DFT results

| formula | space group | case | functional | remark | result |
|---|---|---|---|---|---|
| HfO2 (hafnium oxide) | P42/nmc | rhodium atom occupying a hafnium lattice site | DFT-r2SCAN | the spin is unsure | no. of unpaired e⁻ (charge -3) 0.0; Rh local moment for q = +4 (PAW sphere) 1.52 Bohr magnetons; Rh local moment for q = +3 (PAW sphere) 1.19 Bohr magnetons; Rh local moment for q = +1 (PAW sphere) 1.21 Bohr magnetons; Rh local moment for q = 0 (PAW sphere) 0.73 Bohr magnetons; Rh local moment for q = -2 (PAW sphere) 2.43 Bohr magnetons |
| tetragonal lead titanate | - | cerium atom occupying a titanium lattice site | DFT-r2SCAN | - | no. of unpaired e⁻ (charge +2) 0.0; no. of unpaired e⁻ (charge 0) 0.0; no. of unpaired e⁻ (charge -1) 1; Ce local moment for q = -1 (PAW sphere) 0.69 Bohr magnetons |
| Aurivillius-phase SrBi2Ta2O9 | Cmc21 | interstitial Cr | DFT-r2SCAN | a lower state may be missing | no. of unpaired e⁻ (charge +6) 0.0; no. of unpaired e⁻ (charge +5) 1; no. of unpaired e⁻ (charge +4) 2; no. of unpaired e⁻ (charge +3) 3; no. of unpaired e⁻ (charge +2) 4; no. of unpaired e⁻ (charge +1) 3 |
| Zn4SeS3 | P-43m | C on Se's site, an ordered alloy | DFT-r2SCAN | the spin is unsure | no. of unpaired e⁻ (charge +4) 0.0; no. of unpaired e⁻ (charge +3) 1; no. of unpaired e⁻ (charge +2) 2; no. of unpaired e⁻ (charge 0) 2; no. of unpaired e⁻ (charge -1) 1; no. of unpaired e⁻ (charge -2) 0.0 |
| ordered Mg0.5Zn0.5Se | P-4m2 | palladium interstitial, ordered alloy | r²SCAN+rVV10 | the spin is unsure; a lower state may be missing | no. of unpaired e⁻ (charge +1) 1; no. of unpaired e⁻ (charge 0) 0.0; Pd local moment for q = +1 (PAW sphere) 0.54 Bohr magnetons |
| ferroelectric LiTaO3 | R3c | Pt on Ta's site | DFT-r2SCAN | the spin is unsure | no. of unpaired e⁻ (charge +3) 2; no. of unpaired e⁻ (charge +2) 3; no. of unpaired e⁻ (charge +1) 2; no. of unpaired e⁻ (charge 0) 1; no. of unpaired e⁻ (charge -1) 0.0; no. of unpaired e⁻ (charge -2) 1 |
| ordered Mg0.75Cd0.25Te | P-43m | tungsten interstitial, ordered alloy | r²SCAN+rVV10 | the spin is unsure; a lower state may be missing | no. of unpaired e⁻ (charge +3) 3; no. of unpaired e⁻ (charge 0) 4; W local moment for q = +3 (PAW sphere) 2.55 Bohr magnetons; W local moment for q = 0 (PAW sphere) 3.03 Bohr magnetons |